## vapor-phase ligand metathesis of TiHCl3 with SiH4 giving TiH2Cl2 and SiH3Cl
ωB97X-D3(BJ) results
singlet TS entropy relative to isolated reactants (T = 298 K, p = 1 bar): -150.2 J/(mol K)
ΔZPE‡ (singlet, relative to separated reactants): 10.6 kJ mol⁻¹

## TaHF4 + H2 → TaH2F3 + HF (gas-phase protonolysis)
ωB97X-D3(BJ) results
singlet TS entropy relative to isolated reactants (T = 298 K, p = 1 bar): -116.7 J/(mol K)
ΔZPE‡ (singlet, relative to separated reactants): 12.7 kJ mol⁻¹

## gas-phase protolysis Ru(Me-amd)2(CO)2 + CH3CH(CH3)OH → Ru(CH3CH(CH3)O)(Me-amd)(CO)2 + HMe-amd, HMe-amd: N,N'-dimethylacetamidine, Me-amd: N,N'-dimethylacetamidinate
ωB97X-D3(BJ) results
singlet TS entropy relative to isolated reactants (T = 298 K, p = 1 bar): -212.6 J/(mol K)
ΔZPE‡ (singlet, relative to separated reactants): 7.3 kJ mol⁻¹

## the gas-phase protolysis WHCl5 + H2 → WH2Cl4 + HCl
ωB97X-D3(BJ) results
singlet TS entropy relative to isolated reactants (T = 298 K, p = 1 bar): -120.6 J/(mol K)
ΔZPE‡ (singlet, relative to separated reactants): 9.5 kJ mol⁻¹

## vapor-phase ligand metathesis of WO2Cl2 with SiH(CH3)3 giving WH(O)2Cl and SiCl(CH3)3
ωB97X-D3(BJ) results
singlet TS entropy relative to isolated reactants (T = 298 K, p = 1 bar): -172.0 J/(mol K)
ΔZPE‡ (singlet, relative to separated reactants): 4.3 kJ mol⁻¹

## protonolysis channel of the gas-phase MoF5 + HN(CH3)2 reaction leading to Mo(N(CH3)2)F4 + HF
ωB97X-D3(BJ) results
entropy of activation at 298 K and 1 bar (doublet pathway, from separated reactants): -176.7 J/(mol K)
ΔZPE‡ (doublet, relative to separated reactants): -1.5 kJ mol⁻¹

## the gas-phase reaction HfCp2Cl2 + cyclo[OSiH2OSiH2] → Hf(OSiH2OSiH2(cyclo[CHCHCHCHCH]))CpCl2, second reactant: a molecular model of a siloxane ring of two Si; surface modeled: silica
ωB97X-D3(BJ) results
singlet TS entropy relative to isolated reactants (T = 298 K, p = 1 bar): -182.0 J/(mol K)
ΔZPE‡ (singlet, relative to separated reactants): 0.9 kJ mol⁻¹

## the gas-phase abstraction Nb((CH3)3CN)(N(CH3)2)3 + CH3 → Nb(CH3C(CH2)(CH3)N)(N(CH3)2)3 + CH4
ωB97X-D3(BJ) results
entropy of activation at 298 K and 1 bar (doublet pathway, from separated reactants): -125.5 J/(mol K)
ΔZPE‡ (doublet, relative to separated reactants): -3.8 kJ mol⁻¹

## the gas-phase insertion SiH(CH3)3 + SiHCl → CH3SiH(CH3)SiHClCH3
ωB97X-D3(BJ) results
singlet TS entropy relative to isolated reactants (T = 298 K, p = 1 bar): -174.0 J/(mol K)
ΔZPE‡ (singlet, relative to separated reactants): 7.8 kJ mol⁻¹

## the gas-phase protolysis W((CH3)3CN)2(N(CH3)2)2 + CH3OH → W((CH3)3CN)2(N(CH3)2)(CH3O) + HN(CH3)2
ωB97X-D3(BJ) results
singlet TS entropy relative to isolated reactants (T = 298 K, p = 1 bar): -192.2 J/(mol K)
ΔZPE‡ (singlet, relative to separated reactants): -0.2 kJ mol⁻¹

## Ti(CH3O)2F2 + CH3OH → Ti(CH3O)3F + HF (gas-phase protonolysis)
ωB97X-D3(BJ) results
singlet TS entropy relative to isolated reactants (T = 298 K, p = 1 bar): -181.0 J/(mol K)
ΔZPE‡ (singlet, relative to separated reactants): -2.5 kJ mol⁻¹

## gas-phase abstraction reaction between Co(acac)2 and oxygen atoms producing Co(CH3C(O)CHC(CH2)O)(acac) plus OH, acac: acetylacetonate
ωB97X-D3(BJ) results
quartet-path activation entropy (298 K, 1 bar) relative to the isolated reactants: -155.8 J/(mol K)
change in zero-point energy from the separated reactants to the quartet-path transition state: -7.0 kJ mol⁻¹

## vapor-phase ligand metathesis of ZrF4 with SiH2I2 giving ZrF3I and SiH2FI
ωB97X-D3(BJ) results
singlet TS entropy relative to isolated reactants (T = 298 K, p = 1 bar): -160.6 J/(mol K)
ΔZPE‡ (singlet, relative to separated reactants): 3.6 kJ mol⁻¹

## the gas-phase silylation MgCp2 + SiH4 → Mg(SiH3)Cp + CpH
ωB97X-D3(BJ) results
singlet TS entropy relative to isolated reactants (T = 298 K, p = 1 bar): -115.2 J/(mol K)
ΔZPE‡ (singlet, relative to separated reactants): -4.0 kJ mol⁻¹

## gas-phase reaction Hf(CH3)2Cp2 + Si(NH2)4 → Hf(CH3)2(NH2)Cp + Si(NH2)3(cyclo[CHCHCHCHCH]), second reactant: a molecular model of an amino group; surface modeled: silicon nitride
ωB97X-D3(BJ) results
remark: another of the model's groups binds in the highest saddle, which may lie too low
singlet TS entropy relative to isolated reactants (T = 298 K, p = 1 bar): -193.9 J/(mol K)
ΔZPE‡ (singlet, relative to separated reactants): 7.2 kJ mol⁻¹

## W(CH3)5(OH) + H2O → W(CH3)4(OH)2 + CH4 (gas-phase protonolysis)
ωB97X-D3(BJ) results
singlet TS entropy relative to isolated reactants (T = 298 K, p = 1 bar): -178.8 J/(mol K)
ΔZPE‡ (singlet, relative to separated reactants): 6.4 kJ mol⁻¹

## gas-phase formation of Sn(SiCl3)Cl3 and SiCl4 from SnCl4 and Si2Cl6 by silylation
ωB97X-D3(BJ) results
singlet TS entropy relative to isolated reactants (T = 298 K, p = 1 bar): -186.2 J/(mol K)
ΔZPE‡ (singlet, relative to separated reactants): 2.0 kJ mol⁻¹

## gas-phase silylation Sc(Me-amd)Cp2 + Si2H6 → Sc(SiH3)Cp2 + SiH3N(C(CH3)(NCH3))(CH3), Me-amd: N,N'-dimethylacetamidinate
ωB97X-D3(BJ) results
singlet TS entropy relative to isolated reactants (T = 298 K, p = 1 bar): -232.5 J/(mol K)
ΔZPE‡ (singlet, relative to separated reactants): 19.2 kJ mol⁻¹

## gas-phase oxidative addition RhCp(CO) + HF → RhHCpF(CO)
ωB97X-D3(BJ) results
singlet TS entropy relative to isolated reactants (T = 298 K, p = 1 bar): -143.8 J/(mol K)
ΔZPE‡ (singlet, relative to separated reactants): 0.9 kJ mol⁻¹

## gas-phase reaction Al(CH3)3 + HOSiH2OSiH2OH → Al(OSiH2OSiH2OH)(CH3)2 + CH4, path: direct proton transfer from the second OH; second reactant: a molecular model of a pair of neighbouring silanols; surface modeled: silica
ωB97X-D3(BJ) results
singlet TS entropy relative to isolated reactants (T = 298 K, p = 1 bar): -191.2 J/(mol K)
ΔZPE‡ (singlet, relative to separated reactants): -1.5 kJ mol⁻¹

## AlH(CH3)2 + HBr → AlH(CH3)Br + CH4 (gas-phase protonolysis)
ωB97X-D3(BJ) results
singlet TS entropy relative to isolated reactants (T = 298 K, p = 1 bar): -142.1 J/(mol K)
ΔZPE‡ (singlet, relative to separated reactants): 3.7 kJ mol⁻¹

## gas-phase abstraction ScCp2Cl + SiH3 → ScCp2 + SiH3Cl
ωB97X-D3(BJ) results
entropy of activation at 298 K and 1 bar (doublet pathway, from separated reactants): -177.3 J/(mol K)
ΔZPE‡ (doublet, relative to separated reactants): 8.5 kJ mol⁻¹